dissociative electron ionisation of an isolated CI2 molecule into CI⁺, atomic iodine and 2 outgoing electrons by CCSD(T)//ωB97X-D3(BJ) -> thermochemical reaction threshold ΔE(0 K) 10.42 eV
otherwise H-covered Si(110), band of the torsion of SiH bonded to Ge (mixed with the bend of H bonded to two Si; one mode per cell) at the reacting site after the step SiH3* → SiH* + H2(g) (at two bonded surface atoms (Ge-SiH3 and Ge-H)), 1.3 nm² cell by r2SCAN+rVV10 (remark: the product may have lower forms) -> harmonic wavenumber 528 cm⁻¹, harmonic wavenumber after deuteration (H → D) 385 cm⁻¹
Ti on Al's site in a stack of amorphous Al2O3 between Mo(110) electrodes with 6.2 more O per nm², 2.3 Å from the electrode's outer plane at interface 1, at a site bonded to 5 O, 8.9×10¹³ per cm² by LAK (remark: one site in one model; includes another atom's leaving its site; includes a wider rearrangement of the stack; not checked against measurements) -> formation energy at the electrode's Fermi level (against hcp Ti and fcc Al) -0.27 eV
Si–Si bond-breaking reaction of NH4⁺/F⁻ with Si(OH)3-SiH3, a cluster model for silicon, in water, associative mechanism, 3 additional explicit waters, preformed etchant complex at 1 mol/L by ωB97M-V/C-PCM//B3LYP-D4 (remark: this method missed its lab check) -> relative Gibbs energy of the post-reaction complex (25 °C, separated reactants as zero) -92.4 kJ/mol
reaction of Ni(tmeda)Cl2* with AlI3* to form Ni(tmeda)Cl* and AlClI3* on Al/Ni-terminated NiAl(110), tmeda: tetramethylethylenediamine by harmonic transition-state theory on optB88-vdW//rev-vdW-DF2 (remark: the same calculation in rev-vdW-DF2 missed its lab check on barriers; the saddle is mainly another motion than the bond's breaking; further bonds break past the saddle) -> log10(kf/s⁻¹) at 200 °C, per site at unit coverages 13.0, log10(kf/s⁻¹) at 300 °C, per site at unit coverages 12.9, log10(kf/s⁻¹) at 400 °C, per site at unit coverages 12.9
Rh(111) clean surface, reaction AlHMe2 → AlMe2* + H* (dissociative adsorption), lateral cell area of 0.99 nm² by r2SCAN+rVV10 (remark: r2SCAN+rVV10's magnetism here may be an artefact; the saddle covers only a later part of the step) -> zero-point correction to the activation barrier, from the start of the path -0.05 eV, zero-point vibrational contribution to the energy of the activated complex, relative to the separated reactants -0.01 eV
TiAlN2 (I41/amd), O migration by the interstitial mechanism, at rest O takes a site of N and pushes that atom out, at the highest saddle for diffusion within the (001) plane, O next to 1 Al and 2 Ti and 2 N, host N displaced off the lattice sites by r2SCAN -> energy ħω of the lower of the two O modes transverse to the diffusion path (frozen lattice) 72 meV, higher O vibrational frequency ħω normal to the jump path in a rigid host lattice 93 meV
α-cristobalite SiO2(101) with 2.4 OSiMe3 and 2.4 OH per nm², C atom (in C5H10O2; bonded to 4 C) of reacted tBuCOOH (turned into C6H13O2 (with CH3 from the slab, on Si)), coverage 0.61 per nm² by PBEsol ΔSCF on r2SCAN+rVV10 geometries (remark: not checked against measurements; one of several forms of this termination; other products may be lower) -> core-level C 1s binding-energy shift (relative to C bonded to 4 C in gaseous tBuCOOH) -1.12 eV
β-Ga2O3 (C2/m), C on O's site next to N on O's site, charge +3, on the O site with 3 Ga at 1.84 to 1.94 Å by r2SCAN (remark: such values missed their lab check) -> O 1s XPS binding energy shift from the pristine host (initial-state approximation, one atom 1.7 Å away from the defect center) 2.93 eV, O 1s XPS binding energy shift from the pristine host (initial-state approximation, one atom 2.8 Å away from the defect center) 0.73 eV, O 1s XPS binding energy shift from the pristine host (initial-state approximation, one atom 3.1 Å away from the defect center) 0.89 eV, O 1s XPS binding energy shift from the pristine host (initial-state approximation, one atom 3.4 Å away from the defect center) 1.01 eV, O 1s XPS binding energy shift from the pristine host (initial-state approximation, one atom 3.5 Å away from the defect center) 1.34 eV, O 1s XPS binding energy shift from the pristine host (initial-state approximation, one atom 3.6 Å away from the defect center) 1.57 eV
amorphous multicomponent oxide with In, Ga and Zn cations in a mole ratio of 2:1:1, O atom (bonded to 1 In, 1 Ga and 1 Zn; to 2 In and 1 Zn without the defect; 2.48 Å from the defect) at an O vacancy holding one H (charge -1; as H on metal; the missing O was bonded to 1 In and 2 Ga; nearest metals Ga at 1.8 Å, In at 2.1 Å, Ga at 2.7 Å, In at 3.2 Å and Zn at 3.3 Å) by r2SCAN (remark: not checked against measurements; a learned potential made the glass; it may ionize in a larger cell; metals trap two of the electrons, and in HSE06 such forms are almost never as stable as charge +1; includes a lasting rearrangement of the glass; without the cell's charged background, about 0.2 eV higher per unit of positive charge; with the core hole its sign may differ) -> initial-state oxygen 1s core-electron binding energy minus its mean value in the film without defects 0.47 eV, initial-state oxygen 1s core-electron binding energy minus that of the same atom without the defect 0.51 eV
A-La2O3, nearest-neighbor F_O–Al_La pair, minimum-energy configuration at every charge state by DD-r2SCAN (remark: not checked against measurements) -> ΔV_rel (q = +1, EF = EV) -3.8 Å^3, defect relaxation volume in charge state +1 at EF = E_CBM -3.3 Å^3, gradient of formation energy against tensile biaxial strain, (001) plane, charge +1, p-type limit (EF at VBM) 234 meV/%, minimum ∂E_form/∂ε over orientations, uniaxial tension along [100] with lateral relaxation, charge state +1, Fermi level at Ev 13 meV/%, maximum strain derivative of the defect formation energy over orientations, uniaxial tension along [100], charge state +1, Fermi level at the VBM 61 meV/%
Mo(110) with an adatom, reaction Mo(HCOO)* + HCOOH(g) → Mo(HCOO)2* + 0.5 H2(g) at the added Mo atom (originally bonded to 4 Mo), 1.75 nm² cell by r2SCAN+rVV10 (remark: not checked against measurements; a state may be metastable) -> energy of reaction for ligand uptake -2.58 eV
In3Co (No. 136), r2SCAN-optimized geometry by r2SCAN + Boltzmann transport with a constant mean free path (remark: not checked against measurements) -> [ρ(B) − ρ(0)]/ρ(0) (orbital, B ⊥ J, mean of three axes, Bλ = 100 T nm) 2.6 %, [ρ(B) − ρ(0)]/ρ(0) (orbital, B ⊥ J, mean of three axes, Bλ = 1000 T nm) 80 %, longitudinal orbital magnetoresistance Δρ/ρ at Bℓ = 100 T nm, averaged over three axes 1.8 %, longitudinal orbital magnetoresistance Δρ/ρ at Bℓ = 1000 T nm, averaged over three axes 42 %
aminated monoclinic HfO2(001), with 3.8 bridging NH2 and 3.8 bridging OH per nm², surface Hf atom (bonded to 5 O and N, and to N of the adsorbate; 1.1 Å below the adsorbate-free surface's top heavy atom) beside the adsorbed product of the step N-H* + Hf(NMe2)4 → N-Hf(NMe2)3* + HNMe2, coverage 0.95 per nm² by HSE06 ΔSCF on r2SCAN+rVV10 geometries (remark: its lab check passed, but had no case like this; the surface is metastable, as it has a lower form; the product may have lower forms; less sure for a transition metal in a compound) -> ΔEB(Hf 4f7/2) relative to the substrate line -0.22 eV
tetragonal (P42/nmc) phase of Hf0.75Zr0.25O2 doped with Ga on 6.25% of cation sites, with 1.56% of the O sites vacant for charge compensation, fully relaxed Hf23Zr7Ga2O63 supercell, one special quasi-random structure by HSE06 (remark: not checked against measurements; the tetragonal cell is distorted, and is tetragonal only on average) -> calculated band gap Eg (counting any defect levels) 5.79 eV
gas-phase reaction W(C6H6)(CO)3 → W(C6H6)(CO)2 + CO by ωB97M(2)//PBE0-D3(BJ) (remark: this method missed its lab check; a ground state's spin is unsure) -> BDE at 298 K 251.4 kJ/mol
amorphous Si3N4 with 4.3 NH2 and 4.3 NH per nm², reaction N-H* + MoO2Cl2 → N-MoO2Cl* + HCl at a full inhibitor layer of CF3C2H4SH (bound by CF3C2H4SH + NH2* → C3H4SF3* + NH3; 3.4 per nm²), 1.16 nm² cell, gas at 10 Pa by transition-state theory on HSE06-D3(BJ)//r2SCAN+rVV10 (remark: not checked against measurements; an unconfirmed saddle; its edge-sharing tetrahedra may be unusually reactive; one patch of a glass that a learned potential made; the slab has a lower form; with estimated vibrations) -> lg(k/s⁻¹) for the reaction starting from the adsorbed state, 400 °C 2.6
a-InGaZnO4 (low density, 5.24 g/cc), O atom (bonded to 2 In and 1 Ga; 3.57 Å from the defect) at interstitial H (charge +1; as a hydroxyl; nearest metals In at 2.6 Å, In at 2.7 Å, Ga at 3.0 Å, Ga at 3.1 Å and Zn at 3.1 Å) by LAK on r2SCAN geometries (remark: such values missed their lab check; a learned potential made the glass) -> C_Q (e²qQ/h) of ¹⁷O 4.89 MHz
NH2 adsorbed on bare RuAl(110), coverage 1.00 per nm², intact by r2SCAN+rVV10 -> net atoms-in-molecules (Bader) charge on the adsorbate -0.38 e, work function change upon adsorption -0.40 eV, size of the Hirshfeld-partitioned spin moment on the adsorbed species 0.00 Bohr magnetons
bare W(110), C atom (in C6H6N; bonded to H and 2 C, and to W of the surface; C-C 1.46 to 1.47 Å, C-surface W 2.18 Å; one of 3 alike) of the adsorbed product of the step aniline → NHPh* + H* (aniline dissociates at a bond to H), coverage 0.88 per nm² by PBEsol ΔSCF on r2SCAN+rVV10 geometries (remark: not checked against measurements; the product may have lower forms) -> work-function-corrected C 1s binding-energy shift (φ of the adsorbate-free surface added) relative to C bonded to H and 2 C in the free aniline molecule, with bonds of 1.39 and 1.40 Å to heavy atoms -0.97 eV
breakdown of CH2CCHCCH already adsorbed on Ni/Si-terminated NiSi(111) into CH2CCHC* and CH* by harmonic transition-state theory on optB88-vdW//rev-vdW-DF2 (remark: the same calculation in rev-vdW-DF2 missed its lab check on barriers; the saddle has no imaginary mode on a rigid slab; a much lower path may exist) -> base-10 logarithm of the forward reaction rate constant in s⁻¹ at 200 °C -8.9, base-10 logarithm of the forward reaction rate constant in s⁻¹ at 300 °C -5.2, base-10 logarithm of the forward reaction rate constant in s⁻¹ at 400 °C -2.5, base-10 logarithm of the per-site reverse rate constant in s⁻¹ at 300 °C and unit coverages -0.4, reactive sticking coefficient at 300 °C (log10) 0.0
the aqueous cleavage of the Si-O bond of SiF3-OPO(OH)2 (a cluster model of phosphosilicate glass) by HF with H3O⁺, 3 further explicit waters, etchant at 1 mol/L, its parts already together, associative path by B3LYP-D4/C-PCM (remark: this method missed its lab check) -> free energy difference at 25 °C between the two points that fix the ωB97M-V barrier (upper minus lower) 22.9 kJ/mol
non-crystalline SiBCN with 8 atom % H (represented by Si28B24N54C8H10), reaction B-C + NH3 → B-NH2 + H-C of one molecule with one B-C bond, avg. over 3 typical bond sites by r2SCAN+rVV10 (remark: barely checked against measurements; the glass is a bond-switching model; this glass's gap and easiest reactions may be those of defects; probably about 0.2 eV too low, to judge by coupled cluster on molecules) -> barrier height ΔE‡ relative to the infinitely separated molecule and glass 1.79 eV
monoclinic ZrO2 (P21/c), Al on Zr's site, net spin 1 μB at charge 0 and 0 μB at charge -1 by r2SCAN (remark: the same atoms are lower as another defect; this method missed its lab check) -> E(-/0) - E_VBM 0.26 eV, E_CBM - E(-/0) 3.89 eV